First-principles data

In9Ni2Rb (space group P6/mmm), (10-10) facet
functional: r²SCAN
remark: on (10−10), next to Ni
H2 dissociated-state energy with the fragments next to each other (r2SCAN meta-GGA): 0.09 eV

In3Li8 (space group R-3m), (0001) facet
functional: r²SCAN
remark: on the second side of (0001), next to In and Li
H2 dissociated-state energy with the fragments next to each other (r2SCAN meta-GGA): -0.66 eV

Sc2TaCo5B2 (space group P4/mbm), (201) surface
functional: r²SCAN
remark: on the TaCo2 side of (201), next to Co, Sc and Ta
H2 dissociated-state energy with the fragments next to each other (r2SCAN meta-GGA): -1.79 eV

Cu9Si4Sr (space group I4/mcm), (001) facet
functional: r²SCAN
remark: on (001), next to Cu and Sr
H2 dissociated-state energy with the fragments next to each other (r2SCAN meta-GGA): 0.12 eV

H3NiYb (space group Pm-3m), (110) facet
functional: r²SCAN
remark: on the YbNiH side of (110), next to Ni and Yb
H2 dissociated-state energy with the fragments next to each other (r2SCAN meta-GGA): -1.62 eV

Ge5Ru3Y2 (space group Ibam), (101) facet
functional: r²SCAN
remark: on (101), next to Ru and Y
H2 dissociated-state energy with the fragments next to each other (r2SCAN meta-GGA): -1.15 eV

CuSY2 (space group Cmcm), (010) facet
functional: r²SCAN
remark: on the Y side of (010), next to Cu and Y
H2 dissociated-state energy with the fragments next to each other (r2SCAN meta-GGA): -1.31 eV

Al6PdSr (space group P4/mmm), (001) facet
functional: r²SCAN
remark: on (001), next to Al
H2 dissociated-state energy with the fragments next to each other (r2SCAN meta-GGA): -1.31 eV

Mg6PrY (space group R-3m), (01-18) facet
functional: r²SCAN
remark: on (01−18), nearest to Mg
H2 dissociated-state energy with the fragments next to each other (r2SCAN meta-GGA): -1.07 eV

Cd4Mg3Zr (space group P4/mmm), (112) facet
functional: r²SCAN
remark: on (112), next to Cd and Zr
H2 dissociated-state energy with the fragments next to each other (r2SCAN meta-GGA): -0.85 eV

Ga4Ta11 (space group P2/m), (10-1) facet
functional: r²SCAN
remark: on the Ta3Ga side of (10−1), next to Ta
H2 dissociated-state energy with the fragments next to each other (r2SCAN meta-GGA): -1.84 eV

Sc4InN3 (space group P63/mmc), (0001) surface
functional: r²SCAN
remark: on the Sc side of (0001), next to Sc
H2 dissociated-state energy with the fragments next to each other (r2SCAN meta-GGA): -3.20 eV